[r2SCAN with HSE06 band edges] P2S6Zn (C2/c), sulfur vacancy (VS), crystallographic site 8f, atomic coordinates (0.13, 0.29, 0.1) (remark: further charges may be stable): spectral width of the emission at room temperature (e⁻ capture, initial q = +2) = 0.50 eV
[HSE] beta-dimagnesium diphosphate(110) surface (C2/m), top layer 2 O, then Mg, from the bulk band edges: valence band maximum below the vacuum level = 8.62 eV
[r²SCAN] Cu3VAsO8 (P-1), disordered solid solution: average volume per atom = 11.9 Å³/atom
[r²SCAN] antiperovskite Fe3RhN (Pm-3m), (100) surface, ending in FeRh over Fe2N: work function φ = 4.49 eV
[PBE0] HfSiO4 (I41/amd), Si on Hf's site next to a vacancy of Hf (remark: the host may rearrange around Si_Hf–v_Hf(+2); the host may rearrange around v_Hf(+2)): pairing energy for (Si_Hf–V_Hf)[2+] from Si_Hf[0] + V_Hf[2+] (> 0 is attractive) = 1.90 eV
[r²SCAN] AsK3S11Ta2(010) surface (Cc), top layer S, then 2 K, from the bulk band edges: valence band maximum below the vacuum level = 5.05 eV
[r2SCAN with HSE06 band edges] CdCu2SSe3Si (Cm), silicon vacancy (VSi) (remark: further charges may be stable): (2+/+) thermodynamic transition level above the valence band edge = 0.52 eV, (2+/+) thermodynamic transition level below the conduction band edge = 1.16 eV, (+/0) thermodynamic transition level above the valence band edge = 0.78 eV, (+/0) thermodynamic transition level below the conduction band edge = 0.90 eV
[r2SCAN+rVV10] BaSr3Cu2 intermetallic (C2/m): site-resolved magnetic moment (Ba) = 0.04 μ_B
[HSE] BiV0.75As0.25O4 (I4_1/a), disordered solid solution: calculated Eg (with SOC) = 3.36 eV, calculated Eg^dir = 3.55 eV, calculated band-gap bowing = 0.81 eV, SOC-corrected bandgap bowing parameter = 0.34 eV
[r2SCAN+rVV10] SrCaIrGa intermetallic (R3m): single-layer strain on separation from the parent crystal = 1.1 %, layer-to-layer distance in the crystal = 7.67 Å, distance of closest approach between atoms of different layers = 4.46 Å
[r²SCAN] GdAl intermetallic (Pbcm), (110)-oriented surface, top layer Gd, then Gd and Gd: Δz of surface Gd (positive away from the slab center) = -0.16 Å
[r2SCAN with HSE06 band edges] MgZn2Se3 (magnesium zinc selenide) (Cc), substitutional lithium on the zinc site (LiZn), 4a site, fractional coordinates 0.0, 0.25, 0.5, growth limit where the defect forms most readily (remark: further charges may be stable): defect formation enthalpy with the Fermi energy at midgap = 0.08 eV